Calculated properties

amorphous In-Ga-Zn oxide (In:Ga:Zn = 1:3:2), Ga atom (neighbours O at 1.82, 1.86 and 1.93 Å; H at 1.55 Å; nearest metal Ga at 3.20 Å; 1.55 Å from the defect) at an O vacancy holding one H (charge -1; as H on metal; the missing O was bonded to 2 Ga and 1 Zn; nearest metals Zn at 1.2 Å, Ga at 1.8 Å, Ga at 2.2 Å, Zn at 3.1 Å and Zn at 3.6 Å) by HSE06 ΔSCF on r2SCAN geometries (remark: not checked against measurements; a learned potential made the glass; metals trap two of the electrons, and in HSE06 such forms are almost never as stable as charge +1; includes a lasting rearrangement of the glass; without the cell's charged background, about 0.2 eV higher per unit of positive charge) → Ga 2p core-level shift (CLS) from the mean Ga binding energy in the pristine film -0.43 eV
amorphous indium gallium zinc oxide with an atomic ratio of In:Ga:Zn = 1:3:6, Ga atom (with a share of the trapped electrons; neighbours O at 1.82, 1.90 and 1.91 Å; nearest metal Ga at 2.35 Å; 6.42 Å from the defect) at interstitial H (charge -1; as a hydroxyl; nearest metals Zn at 2.3 Å, Zn at 2.4 Å, Ga at 2.4 Å, Zn at 2.7 Å and Zn at 2.9 Å) by HSE06 ΔSCF on r2SCAN geometries (remark: not checked against measurements; a learned potential made the glass; metals trap two of the electrons, and in HSE06 such forms are almost never as stable as charge +1; without the cell's charged background, about 0.2 eV higher per unit of positive charge) → Ga 2p core-level shift (CLS) from the mean Ga binding energy in the pristine film -0.40 eV
amorphous In-Ga-Zn oxide (In:Ga:Zn = 2:1:2), Ga atom (neighbours O at 1.81, 1.84 and 1.84 Å; H at 1.65 Å; nearest metal Zn at 3.12 Å; 1.65 Å from the defect) at an O vacancy holding one H (charge -1; as H on metal; the missing O was bonded to 1 In, 1 Ga and 1 Zn; nearest metals Ga at 1.8 Å, Zn at 2.0 Å, In at 2.5 Å, Zn at 3.0 Å and Zn at 3.3 Å) by LAK ΔSCF on r2SCAN geometries (remark: not checked against measurements; a learned potential made the glass; it may ionize in a larger cell; metals trap two of the electrons, and in HSE06 such forms are almost never as stable as charge +1; includes a lasting rearrangement of the glass; without the cell's charged background, about 0.2 eV higher per unit of positive charge) → Ga 2p core-level shift (CLS) from the mean Ga binding energy in the pristine film 0.08 eV
amorphous InGaZnO4 generated with a cooling rate of 3 K/ps, metal atom (of those within 4 Å) whose 1s level changes most at an O vacancy (charge +2) by r2SCAN ΔSCF (remark: not checked against measurements; a learned potential made the glass; without the cell's charged background, about 0.2 eV higher per unit of positive charge; some sites aren't minima in HSE06; some sites include a lasting rearrangement of the glass) → ΔEB(Ga 2p) relative to the Ga average in the defect-free film (mean of 6 sites where the atom is Ga) 0.40 eV, minimum Ga 2p core-level binding-energy shift over 6 Ga sites (relative to the Ga mean in the defect-free film) -0.45 eV, Eb(Ga 2p, highest of 6 Ga sites) − Eb(Ga 2p, defect-free film mean) 0.94 eV
amorphous Ga2O3, Ga atom (neighbours O at 1.86, 1.89, 1.93, 1.96 and 2.00 Å; nearest metal Ga at 2.86 Å; 3.91 Å from the defect) at interstitial H (charge +1; as a hydroxyl; nearest metals Ga at 2.2 Å, Ga at 2.3 Å, Ga at 2.6 Å, Ga at 2.9 Å and Ga at 2.9 Å) by LAK ΔSCF on r2SCAN geometries (remark: not checked against measurements; a learned potential made the glass; includes a lasting rearrangement of the glass; without the cell's charged background, about 0.2 eV higher per unit of positive charge) → Ga 2p core-level shift (CLS) from the mean Ga binding energy in the pristine film -0.17 eV
GaN, Va_N-B_Ga associate, charge +1, atom: Ga with 3 N at 1.95 to 1.96 Å, 1.8 Å from the defect by HSE06 ΔSCF on r2SCAN geometries (remark: such values missed their lab check, which had only other elements) → Ga 2p binding energy shift with respect to the pristine bulk 0.44 eV
amorphous indium gallium zinc oxide with an atomic ratio of In:Ga:Zn = 5:1:3, Ga atom (neighbours O at 1.93, 1.93, 1.99 and 2.03 Å; H at 1.66 Å; nearest metal Zn at 3.12 Å; 1.66 Å from the defect) at an O vacancy holding two H (charge 0; as two H on metals; the missing O was bonded to 3 In and 1 Ga; nearest metals Ga at 1.9 Å, In at 2.3 Å, In at 2.3 Å, In at 2.4 Å and In at 3.5 Å) by r2SCAN ΔSCF (remark: not checked against measurements; a learned potential made the glass) → Ga 2p core-level shift (CLS) from the mean Ga binding energy in the pristine film 0.13 eV
amorphous In-Ga oxide (In:Ga = 3:1), metal with a share of the trapped electrons at an O vacancy (charge 0) by LAK ΔSCF on r2SCAN geometries (remark: not checked against measurements; a learned potential made the glass; some sites may ionize in a larger cell) → ΔEB(Ga 2p) relative to the Ga average in the defect-free film (mean of 9 sites where the atom is Ga) -0.49 eV, minimum Ga 2p core-level binding-energy shift over 9 Ga sites (relative to the Ga mean in the defect-free film) -1.01 eV, Eb(Ga 2p, highest of 9 Ga sites) − Eb(Ga 2p, defect-free film mean) -0.12 eV, site-to-site variation (1σ) in the Ga 2p core-level shift across the 9 sites where the atom in question is Ga 0.26 eV